Relaxed structures from a DFT study of F on O's site next to Hf on Si's site in SiO2 (P3221)

They can include metastable forms and reference structures, such as a clean host or a free molecule. Learned potentials proposed many of the starting structures, and made any amorphous part.

A periodic cell (FHfO95Si47, charge +1), relaxed in HSE06:
144
Lattice="-12.4556 4.3147 0 -2.4911 -12.9442 0 7.4733 4.3147 10.9336" pbc="T T T"
Si -6.127 -10.711 0.014
Si -13.659 -6.435 0.004
Si -8.644 -6.349 0.052
Si -8.596 2.345 0.057
O -9.665 -1.701 0.624
O -4.688 -10.432 0.674
O -12.217 -6.135 0.652
O -2.252 -6.094 0.705
O -4.779 -1.733 0.71
O -7.138 2.285 0.677
O -12.243 2.441 0.661
O -7.231 -6.083 0.772
O -4.741 -6.836 1.119
O -7.241 -2.559 1.085
O -2.298 -2.486 1.137
O -12.168 -2.377 1.084
O -9.735 1.824 1.052
O -2.233 -11.207 1.157
O -9.732 -6.797 1.157
O -4.646 1.765 1.188
Si -3.661 -10.889 1.831
Si -11.181 -6.548 1.815
Si -1.148 -6.549 1.787
Si -8.657 -2.227 1.781
Si -3.72 -2.219 1.838
Si -11.166 2.051 1.793
Si -6.145 -6.576 1.86
Si -6.081 1.989 1.872
O -1.518 -8.001 2.38
O -9.229 -3.567 2.458
O -4.224 -3.579 2.531
O -11.594 0.672 2.505
O -11.678 -7.886 2.564
O -6.635 -7.947 2.554
O -6.533 0.655 2.638
O -1.708 0.739 2.581
O -3.495 -9.695 2.901
O -11.106 -5.353 2.893
O -8.485 -1.081 2.896
O 1.419 -1.087 2.885
O -6.068 3.241 2.883
O -5.994 -5.448 3.002
O -1.033 -5.436 2.952
O -3.578 -1.072 2.957
Si -2.482 -8.61 3.517
Si -7.624 -8.621 3.632
Si -10.152 -4.261 3.585
Si -0.091 -4.313 3.629
Si -10.125 4.32 3.649
Si -5.085 -4.311 3.685
Si -7.558 -0.026 3.685
Si -2.637 0.013 3.68
O -3.329 -7.386 4.118
O -8.561 -7.505 4.319
O -11.068 -3.159 4.315
O -1.03 -3.183 4.286
O -8.512 1.098 4.333
O -6.044 -3.252 4.424
O -3.592 1.082 4.418
O 1.365 1.062 4.406
O -1.592 -9.293 4.677
O -9.214 -4.975 4.683
O -9.183 3.601 4.743
O -4.085 -4.967 4.775
O 0.837 -4.962 4.779
O -6.701 -0.747 4.836
O -1.698 -0.691 4.787
O -4.268 3.591 4.775
Si -3.487 -6.348 5.33
Si -8.716 -6.322 5.394
Si 1.359 -6.33 5.45
Si -1.194 -2.074 5.443
Si 1.305 2.297 5.442
Si -6.174 -2.096 5.541
Si -8.689 2.243 5.455
Si -3.792 2.246 5.504
F -7.306 -5.999 6.018
O -2.083 -6.071 6.083
O -9.635 -1.805 6.085
O 2.731 2.499 6.15
O -4.741 -1.805 6.214
O 0.212 -1.807 6.178
O -7.284 2.514 6.2
O -2.378 2.574 6.227
O -4.462 -7.049 6.406
O -2.258 -2.597 6.535
O 0.368 -6.779 6.649
O 2.696 -2.55 6.559
O 0.2 2.025 6.604
O -7.218 6.178 6.577
O -7.206 -2.556 6.691
O -4.823 1.782 6.65
Si -1.08 -6.492 7.268
Si -8.678 -2.3 7.291
Si 1.293 -2.256 7.286
Si -3.632 -2.241 7.293
Si -6.279 1.947 7.325
Si 3.797 2.053 7.275
Si -1.235 2.206 7.279
O 3.235 -7.988 7.932
O -6.769 0.533 7.911
O -4.477 4.774 7.863
O -1.586 -7.853 8.012
O 0.839 -3.599 8.046
O 3.355 0.665 7.961
O -4.109 -3.551 8.1
Hf -2.708 5.493 8.091
O -1.56 0.919 8.162
O -3.39 -1.007 8.304
O -1.217 3.581 8.261
O -1.057 -5.356 8.405
O 1.434 -1.069 8.369
O 3.857 3.191 8.416
O 3.805 -5.495 8.455
O -6.224 2.965 8.59
O -5.609 -5.673 8.692
Si 2.349 -8.669 9.091
Si -7.661 -0.09 9.109
Si 2.408 -0.007 9.082
Si -2.533 0.059 9.138
Si -5.3 4.166 9.109
Si -0.042 4.408 9.089
Si -4.944 -4.311 9.243
Si -0.097 -4.293 9.155
O -1.104 5.555 9.691
O 1.444 -7.57 9.846
O 3.936 -3.255 9.837
O -3.538 1.102 9.841
O 1.493 1.13 9.778
O -6.046 -3.332 9.875
O -1.027 -3.204 9.884
O -6.156 5.283 9.876
O -4.086 3.663 10.098
O -6.693 -0.793 10.189
O -1.63 -0.674 10.248
O 3.312 -0.723 10.204
O 5.81 3.548 10.157
O 0.713 3.585 10.203
O 0.809 -5.049 10.252
O -3.909 -4.828 10.401
Si 3.802 -2.076 10.93
Si 1.303 2.236 10.923
Si 6.239 2.202 10.922
Si -3.629 2.317 10.892

A periodic cell (FHfO95Si47, charge -1), relaxed in HSE06:
144
Lattice="-12.4556 4.3147 0 -2.4911 -12.9442 0 7.4733 4.3147 10.9336" pbc="T T T"
Si -11.176 -2.005 0.093
Si -6.159 -2.042 0.088
O -12.182 2.649 0.566
O -7.185 2.552 0.645
O -4.748 -10.436 0.673
O -2.255 -6.251 0.704
O -12.251 -6.091 0.685
O -7.306 -6.093 0.748
O -4.747 -1.75 0.808
O -9.745 -1.741 0.785
O -9.785 -6.935 1.032
O -2.275 -11.135 1.114
O -4.8 -6.859 1.066
O -2.218 -2.428 1.113
O -4.732 1.78 1.067
O -9.683 1.907 1.076
O -12.223 -2.557 1.179
O -7.25 -2.481 1.19
Si -11.162 2.08 1.694
Si -3.709 -10.917 1.809
Si -11.179 -6.616 1.776
Si -6.19 -6.559 1.816
Si -6.151 2.053 1.777
Si -1.226 -6.709 1.87
Si -8.679 -2.22 1.894
Si -3.629 -2.242 1.867
O -11.684 0.667 2.201
O -1.697 -8.155 2.44
O -11.717 -7.963 2.471
O -6.666 -7.911 2.549
O -4.082 -3.643 2.523
O -1.704 0.649 2.487
O -6.682 0.7 2.465
O -9.165 -3.585 2.586
O -10.946 -5.494 2.898
O -5.991 -5.397 2.914
O 1.375 -1.134 2.883
O -5.994 3.183 2.915
O -3.626 -9.808 2.977
O -8.548 -1.055 3.002
O -3.5 -1.146 3.044
O -1.18 -5.66 3.055
Si -2.625 -8.721 3.628
Si -7.589 -8.644 3.646
Si -5.023 -4.332 3.639
Si -10.137 4.267 3.599
Si -10.074 -4.377 3.666
Si -7.548 0.028 3.654
Si -2.597 0.024 3.681
Hf 0.057 -4.333 3.895
O -3.513 -7.567 4.318
O 1.377 1.037 4.333
O -3.563 1.149 4.315
O -8.575 -7.598 4.362
O -11.079 -3.424 4.44
O -5.939 -3.228 4.365
O -8.374 1.133 4.455
O -9.072 -5.073 4.726
O -1.241 -3.115 4.677
O -6.545 -0.7 4.677
O -9.163 3.609 4.7
O -1.72 -9.403 4.773
O -4.117 -5.059 4.753
F 1.505 -3.41 4.838
O -4.15 3.644 4.774
O -1.657 -0.526 4.865
Si -3.631 -6.425 5.45
Si 1.195 -6.383 5.37
Si -6.128 -2.046 5.444
Si -8.663 -6.431 5.471
Si 1.262 2.176 5.466
Si -8.641 2.318 5.508
Si -3.682 2.27 5.469
Si -1.207 -1.862 5.663
O -9.763 -1.827 6.055
O -7.231 -6.215 6.174
O -2.22 -6.174 6.18
O -4.738 -1.728 6.194
O 2.694 2.428 6.152
O -2.264 2.517 6.191
O -7.21 2.66 6.192
O 0.239 -1.571 6.322
O -7.247 -2.487 6.514
O -4.719 -6.886 6.557
O 0.207 1.728 6.604
O -4.757 1.805 6.576
O -7.257 6.094 6.589
O 0.284 -6.92 6.658
O 2.821 -2.321 6.736
O -2.231 -2.197 6.865
Si -8.704 -2.241 7.176
Si -6.131 -6.613 7.282
Si -1.143 -6.617 7.306
Si 1.333 -2.177 7.34
Si -1.21 2.025 7.311
Si 3.77 2.042 7.285
Si -6.172 2.105 7.292
Si -3.737 -2.119 7.39
O -9.142 -3.608 7.924
O 0.832 -3.595 7.938
O -1.659 -7.959 8.035
O -4.189 -3.538 7.993
O -6.696 0.735 7.96
O -1.748 0.68 8.017
O 3.293 0.708 8.05
O -4.099 4.998 8.061
O -5.998 -5.407 8.343
O 3.889 -5.395 8.299
O 3.894 3.246 8.349
O -1.035 -5.411 8.384
O -5.991 3.218 8.444
O -1.033 3.174 8.43
O -3.756 -0.989 8.544
O 1.438 -1.117 8.566
Si 2.357 -8.594 9.03
Si -7.632 -0.007 9.047
Si -5.092 -4.303 9.083
Si -0.09 -4.296 9.062
Si -0.104 4.286 9.136
Si -2.683 0.042 9.17
Si 2.405 -0.001 9.196
Si -5.084 4.336 9.159
O 1.428 -7.487 9.741
O -6.055 -3.262 9.842
O -1.016 -3.186 9.77
O 3.88 -3.244 9.785
O -1.047 5.395 9.822
O -6.053 5.454 9.795
O 1.484 1.091 9.942
O -3.533 1.2 9.874
O -4.089 -4.995 10.133
O -6.701 -0.737 10.148
O 0.835 -4.98 10.2
O -1.737 -0.7 10.247
O 5.763 3.658 10.161
O 3.396 -0.69 10.266
O 0.825 3.608 10.267
O -4.199 3.671 10.326
Si 1.307 -6.359 10.883
Si -6.199 -2.062 10.912
Si -1.219 -2.073 10.913
Si 3.795 -2.106 10.926
Si 6.294 2.325 10.888
Si -1.141 6.605 10.885

A periodic cell (FHfO95Si47, charge +1), relaxed in DD-r2SCAN (41.7% exact exchange):
144
Lattice="-12.2604 4.2471 0 -2.4521 -12.7414 0 7.3562 4.2471 10.7833" pbc="T T T"
Si -6.026 -10.509 0.02
Si -1.21 -2.061 0
Si -6.06 -2.04 0.001
Si -8.51 -6.224 0.051
Si -8.445 2.325 0.053
O -4.574 -10.259 0.632
O -11.988 -6.041 0.605
O -9.473 -1.651 0.564
O -6.983 2.291 0.637
O -12.007 2.405 0.61
O -7.084 -5.981 0.721
O -2.199 -5.978 0.66
O -4.653 -1.748 0.68
O -4.638 -6.737 1.136
O -7.098 -2.522 1.11
O -11.955 -2.262 1.053
O -9.536 1.801 1.081
O -2.158 -11.038 1.169
O -9.542 -6.694 1.181
O -2.205 -2.455 1.183
O -4.535 1.756 1.216
Si -1.127 -6.436 1.75
Si -8.53 -2.206 1.749
Si -3.592 -10.732 1.804
Si -11.002 -6.468 1.789
Si -6.052 -6.494 1.834
Si -3.642 -2.224 1.837
Si -5.983 1.948 1.85
Si -10.98 2.006 1.768
O -1.505 -7.883 2.316
O -9.139 -3.539 2.374
O -11.437 0.631 2.439
O -6.575 -7.859 2.483
O -11.517 -7.809 2.49
O -4.158 -3.58 2.498
O -6.47 0.602 2.545
O -1.708 0.698 2.513
O -3.45 -9.562 2.886
O -1.047 -5.368 2.94
O -10.969 -5.308 2.891
O -8.402 -1.098 2.891
O 1.361 -1.101 2.884
O -6.012 3.148 2.903
O -5.938 -5.399 2.994
O -3.551 -1.093 2.959
Si -2.463 -8.452 3.465
Si -10.033 -4.189 3.535
Si -7.543 -8.48 3.594
Si -0.122 -4.232 3.581
Si -7.478 -0.021 3.626
Si -2.628 0.02 3.631
Si -9.998 4.258 3.601
Si -5.043 -4.254 3.652
O -3.31 -7.228 4.033
O -8.454 -7.341 4.244
O -10.935 -3.065 4.221
O -1.052 -3.087 4.192
O -8.405 1.129 4.233
O -5.993 -3.162 4.324
O -3.571 1.111 4.32
O 1.317 1.101 4.303
O -1.585 -9.084 4.646
O -9.097 -4.845 4.652
O 0.794 -4.836 4.749
O -9.073 3.59 4.723
O -4.086 -4.873 4.781
O -6.626 -0.69 4.797
O -1.698 -0.629 4.762
O -4.227 3.583 4.753
Si -8.568 -6.183 5.334
Si -3.447 -6.244 5.28
Si 1.332 -6.204 5.374
Si -1.17 -2.01 5.369
Si -8.546 2.234 5.383
Si -3.732 2.236 5.434
Si 1.294 2.3 5.363
Si -6.082 -2.038 5.46
F -7.149 -5.865 5.902
O -2.03 -5.972 5.982
O -9.46 -1.776 5.972
O 0.256 -1.773 6.043
O 2.73 2.474 6.027
O -4.636 -1.775 6.085
O -7.132 2.481 6.088
O -2.311 2.548 6.12
O -4.352 -6.985 6.372
O -2.18 -2.542 6.488
O 2.696 -2.519 6.507
O 0.236 1.998 6.542
O -7.064 6.104 6.534
O 0.387 -6.666 6.587
O -7.07 -2.512 6.627
O -4.714 1.745 6.597
Si -1.067 -6.414 7.175
Si -8.547 -2.283 7.189
Si -3.581 -2.237 7.19
Si 1.276 -2.247 7.179
Si -6.176 1.892 7.227
Si 3.742 2.012 7.178
Si -1.204 2.143 7.18
O -4.502 4.691 7.674
O 3.153 -7.897 7.797
O -6.694 0.488 7.773
O 3.268 0.625 7.816
O -1.58 -7.781 7.868
O -4.089 -3.563 7.923
O 0.783 -3.589 7.886
O -1.565 0.832 7.988
Hf -2.722 5.334 8.006
O -3.397 -1.049 8.249
O -1.216 3.467 8.204
O -1.078 -5.321 8.338
O 1.378 -1.096 8.285
O 3.757 3.112 8.341
O 3.708 -5.442 8.366
O -6.153 2.874 8.509
O -5.587 -5.635 8.602
Si -5.272 4.118 8.95
Si 2.273 -8.527 8.975
Si -0.135 -4.224 9.028
Si -7.578 -0.09 8.983
Si 2.33 -0.006 8.952
Si -2.537 0.051 9.008
Si -0.047 4.326 8.98
Si -4.916 -4.269 9.09
O -3.508 1.149 9.646
O 1.423 1.141 9.608
O -1.09 5.472 9.56
O 1.383 -7.406 9.685
O -5.981 -3.251 9.696
O 3.836 -3.169 9.666
O -1.048 -3.106 9.705
O -6.105 5.225 9.723
O -3.989 3.691 9.894
O -6.618 -0.746 10.08
O 3.223 -0.67 10.096
O 5.68 3.529 10.063
O 0.716 3.566 10.115
O 0.772 -4.916 10.151
O -1.65 -0.616 10.153
O -3.883 -4.737 10.251
Si -3.556 2.345 10.701
Si -6.081 -2.074 10.779
Si 3.734 -2.022 10.777

A periodic cell (FHfO95Si47, charge -1), relaxed in DD-r2SCAN (41.7% exact exchange):
144
Lattice="-12.2604 4.2471 0 -2.4521 -12.7414 0 7.3562 4.2471 10.7833" pbc="T T T"
Si -10.979 -1.95 0.094
Si -6.04 -1.991 0.079
O -11.932 2.585 0.523
O -4.609 -10.268 0.622
O -2.152 -6.156 0.641
O -12.002 -5.994 0.637
O -7.013 2.513 0.6
O -7.126 -5.996 0.696
O -9.528 -1.713 0.721
O -4.615 -1.724 0.751
O -2.179 -10.968 1.136
O -9.57 -6.827 1.061
O -4.656 -6.752 1.1
O -2.125 -2.396 1.14
O -4.595 1.768 1.089
O -9.468 1.875 1.111
O -11.968 -2.492 1.223
O -7.078 -2.459 1.204
Si -10.957 2.021 1.676
Si -3.623 -10.762 1.783
Si -1.185 -6.607 1.844
Si -10.983 -6.537 1.751
Si -6.066 -6.48 1.793
Si -3.55 -2.224 1.842
Si -6.027 2.002 1.753
Si -8.518 -2.211 1.856
O -11.478 0.611 2.154
O -1.671 -8.044 2.387
O -11.551 -7.88 2.397
O -6.573 0.645 2.391
O -1.688 0.612 2.427
O -6.572 -7.833 2.471
O -9.041 -3.569 2.503
O -4.033 -3.615 2.462
O -10.794 -5.454 2.902
O -5.913 -5.353 2.917
O 1.325 -1.145 2.868
O -5.923 3.097 2.914
O -3.574 -9.677 2.959
O -1.211 -5.575 3.029
O -8.419 -1.078 2.982
O -3.465 -1.149 3.027
Si -10.008 4.207 3.545
Si -2.597 -8.572 3.579
Si -7.492 -8.504 3.593
Si -9.936 -4.309 3.612
Si -4.964 -4.26 3.595
Si -7.444 0.032 3.593
Si -2.583 0.038 3.629
Hf 0.034 -4.256 3.848
O -3.481 -7.406 4.221
O 1.327 1.071 4.232
O -3.539 1.182 4.211
O -8.457 -7.424 4.254
O -10.935 -3.331 4.336
O -5.872 -3.134 4.267
O -8.267 1.168 4.323
O -1.241 -2.999 4.582
O -1.708 -9.205 4.748
O -8.945 -4.939 4.703
O -4.069 -4.933 4.734
O -6.466 -0.638 4.661
O -9.051 3.603 4.674
O -4.111 3.636 4.75
F 1.469 -3.308 4.78
O -1.667 -0.453 4.842
Si 1.187 -6.271 5.31
Si -8.506 -6.301 5.394
Si -3.555 -6.301 5.375
Si -6.018 -1.988 5.372
Si 1.254 2.169 5.393
Si -8.5 2.303 5.419
Si -3.617 2.261 5.392
Si -1.179 -1.786 5.594
O -9.568 -1.805 5.943
O -7.062 -6.109 6.048
O 2.698 2.391 6.035
O -2.13 -6.078 6.059
O -4.613 -1.7 6.075
O -2.188 2.483 6.071
O -7.06 2.613 6.068
O 0.267 -1.503 6.22
O -4.591 -6.783 6.505
O -7.087 -2.447 6.467
O 0.244 1.706 6.549
O -4.642 1.773 6.518
O -7.091 5.998 6.53
O 0.33 -6.827 6.605
O 2.81 -2.3 6.658
O -2.153 -2.166 6.81
Si -8.554 -2.234 7.084
Si -6.017 -6.536 7.18
Si -1.107 -6.544 7.209
Si 1.323 -2.159 7.229
Si -6.071 2.045 7.187
Si -1.185 1.976 7.212
Si 3.73 1.982 7.184
Si -3.662 -2.113 7.289
O -9.015 -3.603 7.782
O 0.786 -3.572 7.773
O -4.137 -3.53 7.843
O -6.616 0.676 7.805
O -1.653 -7.884 7.887
O -1.752 0.639 7.879
O 3.232 0.642 7.894
O -4.065 4.87 7.901
O 3.799 -5.356 8.23
O -5.919 -5.372 8.274
O -1.035 -5.372 8.307
O 3.818 3.144 8.28
O -5.933 3.122 8.362
O -1.05 3.092 8.354
O 1.413 -1.152 8.485
O -3.718 -1.02 8.459
Si 2.304 -8.47 8.912
Si -0.105 -4.231 8.93
Si -7.538 -0.009 8.923
Si -5.032 -4.238 8.96
Si -2.668 0.036 9.05
Si -0.13 4.219 9.013
Si -5.031 4.258 9.025
Si 2.354 -0.006 9.066
O 1.391 -7.342 9.58
O 3.797 -3.15 9.613
O -1.017 -3.109 9.606
O -5.979 5.396 9.627
O -1.05 5.359 9.648
O -5.981 -3.167 9.662
O -3.515 1.2 9.72
O 1.445 1.116 9.75
O -4.043 -4.866 10.045
O -6.614 -0.681 10.049
O 0.827 -4.862 10.075
O -1.721 -0.657 10.139
O 5.668 3.635 10.063
O 3.33 -0.634 10.168
O -4.144 3.646 10.202
O 0.788 3.592 10.165
Si 1.317 -6.234 10.729
Si 6.219 2.3 10.741
Si -1.099 6.529 10.741
Si -6.08 -2.006 10.762
Si -1.173 -2.022 10.764
Si 3.763 -2.05 10.774
